DFT results

r2SCAN+D3(BJ) run on CH3Cl (P2_1/c), 4 GPa (remark: without LO-TO splitting) finished: ω_max(Γ) = 3224 cm^-1
r²SCAN run on Co2NbTiSi4 (P-4m2) (remark: doubtful: the average over energy may be far from the value at the Fermi level itself, and can even change the other way) finished: near-Fermi-level density of states (DOS, window half-width ≈ 0.2 eV) = 0.668 states/eV per atom
DFT-LDA run on NiMn2O8 (P-3), 120° spiral spin structure finished: net magnetization = 0.00 μB per atom
r²SCAN run on Cu3NiPt2 (C2/m) finished: θD from the mean sound velocity = 334.6 K
DFT-LDA run on Cu2SnGeO6 (Pmm2), -1.5% biaxial strain in the (001) plane finished: near-Fermi-level density of states (DOS, window half-width ≈ 0.2 eV) = 0.470 states/eV per atom
TASK run on IrYH6 (R-3m) finished: harmonic average of the effective mass of holes over crystal directions = 0.319 mₑ
MACE-MPA-0 (machine-learned potential) run on cubic GeTe finished: formation energy per atom = -0.10 eV per atom; vs experimental value: GeTe (R3m): formation enthalpy -7.8 kcal/mol, or -0.169 eV/atom (298 K)
GGA-PBEsol run on RuTiZrPb3O9 (Amm2), under biaxial strain of -1.2% in the (100) plane finished: V/N = 12.7 Å³ per atom
GGA-PBEsol run on HfCdCu3O6 (R3m) finished: V/N = 12.7 Å³ per atom
GGA-PBEsol run on K2GeI6 (I4/m) (remark: doubtful) finished: harmonic average of the effective mass of holes over crystal directions = 0.639 mₑ
r²SCAN run on SrBaCl4 (P4/mmm) (remark: doubtful) finished: effective mass of electrons = 0.75 mₑ
SCAN run on AuK2Cs3Sb2 (R-3m) finished: calculated bandgap = 1.35 eV
SG4 run on Al8W (I4/mmm) finished: near-Fermi-level density of states (DOS, window half-width ≈ 0.2 eV) = 0.490 states/eV per atom
r²SCAN run on MgBaF4 (Cmcm), +3% uniaxial strain parallel to [010] finished: effective mass of electrons = 0.52 mₑ
r²SCAN run on Cu2SiTe3 (Cm), ordered Cm structure finished: formation energy per atom = -0.04 eV per atom
GGA-PBEsol run on HoTeH (P-6m2) (remark: not the ground state) finished: V/N = 18.5 Å³ per atom
GLLB-SC run on Pb3STe2 (Immm), under biaxial strain of +1.5% in the (010) plane (remark: doubtful) finished: effective mass of electrons = 0.18 mₑ
GW (G0W0@PBEsol) run on LiCsO8BrCl (R3m) finished: calculated bandgap = 6.59 eV
WC run on Y2SrS3 (Immm) (remark: doubtful: it includes the strain energy of another functional's geometry) finished: ΔE relative to P-3m1 (form 1) = 30.06 meV/atom
TASK run on SnTiZrS6 (R3) finished: calculated bandgap = 1.11 eV
LDA (VWN) run on L10 HgPd finished: calculated bandgap = 0.00 eV
MACE-MPA-0 (machine-learned potential) run on InYCs2I6 (P4/mmm) finished: formation energy per atom = -1.38 eV per atom
r²SCAN run on HfTiTa2Si8 (P2), +6.75% shear strain between [001] and [010] finished: mean nearest-neighbor separation = 2.534 Å, minimum first-shell distance around Ta = 2.596 Å, longest Ta bond length in the first coordination shell = 3.394 Å
HISS run on VPd2Au (R-3m) finished: near-Fermi-level density of states (DOS, window half-width ≈ 0.2 eV) = 0.661 states/eV per atom, average Fermi velocity = 5.608 10⁵ m/s, ΔE (vs. P4/mmm phase) = 76.20 meV/atom